Computed values

[r2SCAN on r2SCAN+rVV10 geometries] Ru(0001)-p(2×2)-O (θ = 1/4, hcp sites), surface Ru atom (bonded to 9 Ru, and to O of the adsorbate; 1.2 Å below the adsorbate-free surface's top heavy atom) beside intact adsorbed O2, 0.99 nm⁻² coverage (remark: at best metastable, as a reacted form is lower): Bader charge of Ru (ground state) = 0.26 e, Bader charge of Ru (with the core hole, counting its charge) = -0.06 e
[harmonic transition-state theory on RPBE//rev-vdW-DF2] the reaction NH3* → NH2* + H* on Ir(111) precovered with 1.9 (EtCp) per nm², 1.61 nm² cell: log10 of the forward rate constant in s⁻¹ (200 °C) = -1.2, log10 of the forward rate constant in s⁻¹ (300 °C) = 1.1, log10 of the forward rate constant in s⁻¹ (400 °C) = 2.8, log10 of the backward rate constant in s⁻¹ (300 °C, per site at unit coverages) = 3.5
[harmonic transition-state theory on rev-vdW-DF2] the reaction C2H5* → CH3* + CH2* on Al-terminated Al3Ti(110) (remark: this method missed its lab check on barriers): log10 of the forward rate constant in s⁻¹ (200 °C) = -3.5, log10 of the forward rate constant in s⁻¹ (300 °C) = -0.7, log10 of the forward rate constant in s⁻¹ (400 °C) = 1.4, log10 of the backward rate constant in s⁻¹ (300 °C, per site at unit coverages) = -1.0
[r2SCAN with HSE06 band edges] zinc-blende AlP, germanium-on-aluminum substitution (GeAl), using elemental reference phases for the atomic chemical potentials (remark: not checked against measurements): formation energy with Fermi level in mid gap = 1.36 eV, most stable charge with Fermi level in mid gap = 1 e
[rev-vdW-DF2] OH-terminated α-cristobalite SiO2(101) with 4.9 single Si-OH groups per nm², band of the O-H stretch of weakly hydrogen-bonded OH bonded to Si (the lower in wavenumber of 2 such; one mode per cell) at the reacting site before the step Hf-O-H* + HfCl4 → Hf-O-HfCl3* + HCl (earlier: HfCl4 binds at O-H and loses Cl as HCl, then H2O replaces the grafted group's Cl with OH, releasing HCl (three times)), computational cell 1.6 nm² in area (remark: such values missed their lab check in r2SCAN+rVV10): harmonic wavenumber = 3530 cm-1
[r2SCAN ΔSCF on r2SCAN+rVV10 geometries] bare Si(100), with buckled dimers (p(2×2)), Cl atom (bonded to Si of the surface; 1.7 Å above the adsorbate-free surface's top heavy atom; one of 2 alike) of reacted InCl3 (split into In (on Si) and 3 × Cl (on Si)), coverage 0.85 per nm² (remark: not checked against measurements; other products may be lower): core-level Cl 2p3/2 binding-energy shift (relative to Cl bonded to In in gaseous InCl3) = -1.85 eV, initial-state part of the Cl 2p3/2 shift (relative to Cl bonded to In in gaseous InCl3) = -0.01 eV, final-state (screening) part of the Cl 2p3/2 shift (relative to Cl bonded to In in gaseous InCl3) = -1.84 eV
[RPBE ΔSCF on r2SCAN+rVV10 geometries] bare W(110), surface W atom (bonded to 10 W, and to 2 N of the adsorbate; level with the adsorbate-free surface's top heavy atom; one of 2 alike) beside reacted N2O (split into N2 (on W) and O (on W)), coverage 0.88 per nm² (remark: its lab check passed, but had no case like this; other products may be lower): core-level W 4f7/2 binding energy (from the Fermi level, calibrated to one measured line) = 31.45 eV, core-level W 4f7/2 binding-energy shift (relative to the substrate's own line) = 0.06 eV
[r2SCAN+rVV10] β-Si3N4(0001) terminated with 6.0 NH2 and 6.0 NH groups per nm², reaction N-H* + N-SiHCl2* → (N)2SiHCl* + HCl (later ligand exchange; following N-H* + SiHCl3 → N-SiHCl2* + HCl; the grafted Si is bonded to one NH of the surface), slab model with a 1.50 nm² lateral cell: length of the new Si-N bond in the product = 1.80 Å
[a collision-limit estimate on ωB97M-V//PBE0-D3(BJ)] the gas-phase reaction RhI3 → RhI2 + I (remark: not checked against measurements; unsure, as CCSD(T) disagrees; a ground state's spin is unsure): log10 of an upper bound on the high-pressure rate constant in s⁻¹ (200 °C) = 0.5, log10 of an upper bound on the high-pressure rate constant in s⁻¹ (300 °C) = 3.3, log10 of an upper bound on the high-pressure rate constant in s⁻¹ (400 °C) = 5.2
[hybrid DFT (HSE06)] Si adatom on free-standing monolayer 2H-MoTe2 (remark: the same atoms are lower as another defect; such sites, shapes and spins missed their lab check): net spin moment (charge +2) = 0.0 μB, distance from the Si atom to its nearest neighbour, Te (charge +2) = 2.61 Å, height of the Si atom above the sheet's outer atomic plane (charge +2) = 1.40 Å, Bader charge of the Si atom (charge +2) = 0.59 e, distance from the Si atom to its nearest neighbour, Te (charge +1) = 2.58 Å, height of the Si atom above the sheet's outer atomic plane (charge +1) = 1.41 Å
[HSE06 (partly with r2SCAN force constants) + T-matrix and Boltzmann transport] C in No. 227, substitutional barium atom (BaC), charge q = 0, n_def = 1×10²⁰ cm⁻³ (remark: the same calculation in r2SCAN missed its lab check; from a small supercell, whose images affect the defect strongly): reduction of the lattice thermal conductivity at 300 K = 85 %, added thermal resistivity at 300 K = 2.1 m K/kW
[optB88-vdW//r2SCAN+rVV10] clean Cu(111) surface, reaction FC6H4NH2 → C6H5FN* + H* (by C-H scission), 0.88 nm² of surface per supercell (remark: not checked against measurements): reaction energy (from the separated reactants to the adsorbed products) = -0.06 eV